| Formula | System | Functional | Remark | Result |
|---|---|---|---|---|
| α-cristobalite SiO2(101) with 2.4 OSiMe3 and 2.4 OH per nm² | surface Si atom (bonded to O and 2 C, and to O of the adsorbate; 1.3 Å below the adsorbate-free surface's top heavy atom) beside reacted MeCHO (turned into C3H7O (with CH3 from the slab, on Si)), coverage 0.61 per nm² | PBEsol ΔSCF on r²SCAN+rVV10 geometries | its lab check passed, but had no case like this; one of several forms of this termination; other products may be lower | Si 2p3/2 XPS peak position on a binding-energy scale zeroed at the adsorbate-free surface's vacuum level and calibrated with one measured line 106.43 eV; Si 2p3/2 core-level shift with respect to the substrate line -1.16 eV |
| clean NiSi(010) (Pnma setting, b the shortest axis) | surface Si atom (bonded to 4 Ni and Si, and to O of the adsorbate; 0.2 Å above the adsorbate-free surface's top heavy atom; one of 2 alike) beside reacted H2O2 (split into 2 × OH (on Si)), adsorbate coverage of 0.89 per nm² | PBEsol ΔSCF on r²SCAN+rVV10 geometries | its lab check passed, but had no case like this; the thin slab distorts; the surface is metastable, as it has a lower form; other products may be lower | Si 2p3/2 core-level binding energy relative to EF (calibrated against one experimental peak) 99.93 eV; Si 2p3/2 core-level shift with respect to the substrate line 0.17 eV |
| bare CoSi2(111), ending in a Si-Co-Si trilayer | surface Si atom (bonded to 3 Co and 3 Si, and to C of the adsorbate; 0.1 Å below the adsorbate-free surface's top heavy atom) beside intact adsorbed Pt(MeCp)Me3, coverage 0.91 per nm² | PBEsol ΔSCF on r²SCAN+rVV10 geometries | its lab check passed, but had no case like this | Si 2p3/2 core-level binding energy relative to EF (calibrated against one experimental peak) 99.36 eV; Si 2p3/2 core-level shift with respect to the substrate line -0.21 eV |
| gaseous chlorosilane (SiH3Cl) | Si atom (bonded to 3 H and Cl), in the isolated-molecule limit | RPBE ΔSCF on r²SCAN+rVV10 geometries | - | binding energy Eb of the silicon 2p3/2 level with respect to the vacuum level on a scale anchored to one measured peak 107.97 eV; Si 2p3/2 chemical shift referenced to the silicon atom bonded to 4 H in the free SiH4 molecule 0.87 eV |
| Si(100)-(2×1), with one Cl on each dimer atom | surface Si atom (bonded to Cl and 3 Si; 1.9 Å below the adsorbate-free surface's top heavy atom) beside reacted Zr(NMe2)4 (split into C6H18ClN3Zr (with Cl from the slab, with no bond to the surface) and C2H6N (on Si)), coverage 0.85 per nm² | PBEsol ΔSCF on r²SCAN+rVV10 geometries | its lab check passed, but had no case like this; other products may be lower; less sure, as electrons probably drifted into a level that the hole pulls down | Si 2p3/2 XPS peak position on a binding-energy scale zeroed at the adsorbate-free surface's vacuum level and calibrated with one measured line 105.86 eV; Si 2p3/2 core-level shift with respect to the substrate line 0.85 eV |
| clean (001)-oriented C54 TiSi2 surface | surface Si atom (bonded to 4 Ti, and to Si of the adsorbate; 0.1 Å above the adsorbate-free surface's top heavy atom) beside reacted SiHMe3 (split into C3H9Si (on Si and Ti) and H (on Si and Ti)), adsorbate coverage of 0.64 per nm² | r²SCAN ΔSCF on r²SCAN+rVV10 geometries | its lab check passed, but had no case like this; the thin slab distorts; the surface is metastable, as it has a lower form; other products may be lower | Si 2p3/2 core-level binding energy relative to EF (calibrated against one experimental peak) 99.15 eV; Si 2p3/2 core-level shift with respect to the substrate line 0.17 eV; ΔBE_initial(Si 2p3/2) vs. substrate peak 0.26 eV; Si 2p3/2 core-level shift from the substrate line (final-state part only) -0.09 eV |
| bare Si0.5Ge0.5(100) slab with surface dimers buckled in a p(2 × 2) pattern | surface Si atom (bonded to 3 Ge, and to N of the adsorbate; 0.4 Å below the adsorbate-free surface's top heavy atom) beside reacted SiMe2(NMe2)2 (split into C4H12NSi (on Ge and Si) and C2H6N (on Si)), adsorbate coverage of 0.82 per nm² | r²SCAN ΔSCF on r²SCAN+rVV10 geometries | its lab check passed, but had no case like this; one random arrangement of the alloy; other products may be lower | Si 2p3/2 XPS peak position on a binding-energy scale zeroed at the adsorbate-free surface's vacuum level and calibrated with one measured line 104.67 eV; Si 2p3/2 core-level shift with respect to the substrate line 0.46 eV; ΔBE_initial(Si 2p3/2) vs. substrate peak 0.23 eV; Si 2p3/2 core-level shift from the substrate line (final-state part only) 0.23 eV |
| clean Mo(110) surface | Si atom (bonded to 2 H, and to 3 Mo of the surface) of intact adsorbed SiH4, adsorbate coverage of 0.89 per nm² | r²SCAN ΔSCF on r²SCAN+rVV10 geometries | its lab check passed, but had no case like this; partly dissociated, with a bond stretched by over 18%; at best metastable, as a reacted form is lower | Si 2p3/2 core-level binding energy relative to EF (calibrated against one experimental peak) 100.09 eV |
| β-Si3N4(0001) with 6.0 Cl and 6.0 NH per nm² | surface Si atom (bonded to 3 N and Cl; 1.8 Å below the surface's top heavy atom; one of 9 alike) | r²SCAN ΔSCF on r²SCAN+rVV10 geometries | its lab check passed, but had no case like this | binding energy Eb of the silicon 2p3/2 level with respect to the vacuum level on a scale anchored to one measured peak 107.34 eV; Si 2p3/2 core-level shift with respect to the substrate line 0.43 eV; ΔBE_initial(Si 2p3/2) vs. substrate peak 0.33 eV; Si 2p3/2 core-level shift from the substrate line (final-state part only) 0.10 eV |
| bare Ru(0001) | Si atom (in C3H9Si; bonded to 3 C, and to Ru of the surface) of the adsorbed product of the step SiMe3(NMe2) → SiMe3* + NMe2*, coverage 0.99 per nm² | RPBE ΔSCF on r²SCAN+rVV10 geometries | its lab check passed, but had no case like this; the product may have lower forms | Si 2p3/2 core-level binding energy relative to EF (calibrated against one experimental peak) 99.08 eV |
| amorphous HfO2 surface with OH at an areal density of 6.7 nm⁻² | Si atom (bonded to 4 Cl, and to 2 O of the surface) of intact adsorbed SiCl4, adsorbate coverage of 0.84 per nm² | PBEsol ΔSCF on r²SCAN+rVV10 geometries | its lab check passed, but had no case like this; one small patch, and a learned potential made the glass; at best metastable, as a reacted form is lower | Si 2p3/2 XPS peak position on a binding-energy scale zeroed at the adsorbate-free surface's vacuum level and calibrated with one measured line 107.44 eV |
| hydroxylated α-Al2O3(0001), with 15.3 bridging OH per nm² | Si atom (bonded to 3 Cl and Si) of intact adsorbed Si2Cl6, coverage 0.73 per nm² | PBEsol ΔSCF on r²SCAN+rVV10 geometries | its lab check passed, but had no case like this; partly dissociated, with a bond stretched by over 18%; a bond of the surface opens | Si 2p3/2 XPS peak position on a binding-energy scale zeroed at the adsorbate-free surface's vacuum level and calibrated with one measured line 106.34 eV |
| Ge(100)-2×1 surface saturated with H–Ge–Ge–OH dimers, all oriented the same way within a row | Si atom (in C3H9Si; bonded to 3 C, and to O of the surface) of reacted SiMe3Cl (split into C3H9Si (on O) and Cl (with no bond to the surface)), adsorbate coverage of 0.78 per nm² | r²SCAN ΔSCF on r²SCAN+rVV10 geometries | its lab check passed, but had no case like this; other products may be lower | Si 2p3/2 XPS peak position on a binding-energy scale zeroed at the adsorbate-free surface's vacuum level and calibrated with one measured line 105.88 eV |
| gaseous disilane (Si2H6) | Si atom (bonded to 3 H and Si; one of 2 alike), in the isolated-molecule limit | PBEsol ΔSCF on r²SCAN+rVV10 geometries | - | binding energy Eb of the silicon 2p3/2 level with respect to the vacuum level on a scale anchored to one measured peak 106.62 eV; Si 2p3/2 chemical shift referenced to the silicon atom bonded to 4 H in the free SiH4 molecule -0.48 eV |
| bare RuAl(110) surface | Si atom (bonded to 3 H and Cl) of intact adsorbed SiH3Cl, adsorbate coverage of 1.00 per nm² | r²SCAN ΔSCF on r²SCAN+rVV10 geometries | its lab check passed, but had no case like this; at best metastable, as a reacted form is lower | Si 2p3/2 core-level binding energy relative to EF (calibrated against one experimental peak) 101.64 eV |
| clean Ir(111) surface | Si atom (bonded to N and 3 C) of intact adsorbed SiMe3(NMe2), adsorbate coverage of 0.98 per nm² | r²SCAN ΔSCF on r²SCAN+rVV10 geometries | its lab check passed, but had no case like this | Si 2p3/2 core-level binding energy relative to EF (calibrated against one experimental peak) 100.78 eV |
| gaseous bis(dimethylamino)silane (SiH2(NMe2)2) | Si atom (bonded to 2 H and 2 N), isolated molecule | RPBE ΔSCF on r²SCAN+rVV10 geometries | - | binding energy Eb of the silicon 2p3/2 level with respect to the vacuum level on a scale anchored to one measured peak 106.26 eV; Si 2p3/2 chemical shift referenced to the silicon atom bonded to 4 H in the free SiH4 molecule -0.84 eV |